With r²SCAN+rVV10, we obtain for a shorted capacitor of tetragonal (P4mm) KNbO3 (001) between SrO-ended SrIrO3(001) electrodes (17 cation planes thick, ending in NbO2, cubic perovskite SrIrO3 strained to fit the film, abrupt single-domain model, at the interface that the polarization points toward) (remark: not checked against measurements) a film–electrode spacing, measured from the outermost cations to the first electrode plane of 2.02 Å, a buckling of the first electrode layer of 0.21 Å, a total Bader charge in the interface-side half of the electrode slab of -0.17 e/nm², an average net Bader charge of the outermost O in the film of -1.28 e and a height of the film's outermost O atom relative to its last cation plane of 0.00 Å.
Calculations on a C atom (bonded to H and 2 C) of intact adsorbed hexafluoroacetylacetone (enol) on bare Si(100) in the p(2×2) buckled-dimer reconstruction (coverage 0.85 × 10¹⁴ cm⁻²) with HSE06 ΔSCF on r²SCAN+rVV10 geometries (remark: not checked against measurements; less sure, as electrons probably drifted into a level that the hole pulls down) yield a C 1s BE shift from C bonded to H and 2 C in Hhfac vapor of -2.04 eV.
Calculations on the reaction AlCl* + F* + SiCl4(g) → AlCl2* + SiFCl3(g) at a top Al atom (originally bonded to 3 F and 3 O) on fluorinated α-Al2O3(0001), with 10.2 F per nm² (in a rebuilt form of the surface, 1.37 nm² cell) with rev-vdW-DF2//r²SCAN+rVV10 (remark: not checked against measurements; a state may be metastable; the starting site has a lower form; the surface has many rebuilt forms, and lower ones may exist) yield an energy of reaction for ligand uptake of -0.07 eV.
With r²SCAN+rVV10//rev-vdW-DF2, we obtain for cymene adsorbed on Ru(0001) (cymene: p-cymene) (remark: the same calculation in rev-vdW-DF2 missed its lab check on binding energies) a ΔG_ads (harmonic approximation, 200 °C, 10 Pa) of -1.81 eV, a ΔG_ads (harmonic approximation, 300 °C, 10 Pa) of -1.50 eV and a ΔG_ads (harmonic approximation, 400 °C, 10 Pa) of -1.19 eV.
With r²SCAN+rVV10, we obtain for tetragonal (P42/nmc) Hf0.5Zr0.5O2 with Sn on 18.8% of the cation sites (stress-free, one quasi-random Hf13Zr13Sn6O64 cell) an ECN of Sn of 5.7, an average first-shell bond length of Sn of 2.064 Å, an ECN of Hf of 6.2, an average first-shell bond length of Hf of 2.121 Å, an ECN of Zr of 6.3 and an average first-shell bond length of Zr of 2.139 Å.
Calculations on Mo(C6H6)2 adsorbed on a full inhibitor layer of (dimethylamino)trimethylsilane (bound by SiMe3(NMe2) + H* → SiC3H9* + C2H7N; 2.8 per nm²) on amorphous SiO2 surface with an OH density of 4.1 nm⁻² (lateral cell area 1.45 nm², under 10 Pa of gas) with transition-state theory on optB88-vdW//r²SCAN+rVV10 (remark: not checked against measurements; a structure isn't fully relaxed; one patch of a glass that a learned potential made; the slab has a lower form; with estimated vibrations) yield a log10 θeq of the intact molecule at 250 °C, neglecting reactions of -5.5.
With r²SCAN-D4//ωB97X-D3(BJ), we obtain for gaseous mmp (name: 1-methoxy-2-methyl-2-propoxyl radical) (remark: not checked against measurements) an IE_v of 8.68 eV, an adiabatic ionization energy (rearranged cation) of 5.61 eV, an EA (vertical) of 1.58 eV and a first VDE of the corresponding monoanion of 1.87 eV.
Calculations on the gas-phase electron-impact dissociative ionization e + SbHF → SbH⁺ + F + 2e with r²SCAN-D4//ωB97X-D3(BJ) (remark: not checked against measurements) yield a 0 K thermochemical threshold energy of 13.06 eV.
Calculations on adsorbed MoCl5 on Mo(111) with detailed balance with unit sticking on rev-vdW-DF2 (remark: this method missed its lab check on binding energies; some starts fell apart, so it may be short-lived) yield a log10(k_des/s⁻¹) at 200 °C of -54.8, a log10(k_des/s⁻¹) at 300 °C of -42.1 and a log10(k_des/s⁻¹) at 400 °C of -33.2.
Calculations on H atom loss from gas-phase CF3CF=CH2 to form CF3CFCH (parent molecule: 2,3,3,3-tetrafluoropropene) with CCSD(T)//ωB97X-D3(BJ) (remark: not checked against measurements) yield a BDE(0 K) of 4.93 eV.
With r²SCAN, we obtain for N on O's site in amorphous In-Ga-Zn oxide (In:Ga:Zn = 5:1:3) (at an O site originally bonded to Zn at 1.99 Å, In at 2.05 Å, In at 2.09 Å) (remark: a learned potential made the glass; not checked against measurements, and a related check on crystals missed; the RPA puts such levels lower in energy; one site in one model; in a larger cell the conduction band may take its electrons) a transition level (+1/−1) below Ec of 0.36 eV.
Calculations on the decomposition of adsorbed SiClN(C(CH3)(NCH3))(CH3) to adsorbed SiN(C(CH3)(NCH3))(CH3) and adsorbed Cl over the Ru/Si-terminated (110) surface of RuSi in the CsCl structure with RPBE//rev-vdW-DF2 (remark: not checked against measurements) yield a reaction energy with each species adsorbed separately of 1.01 eV.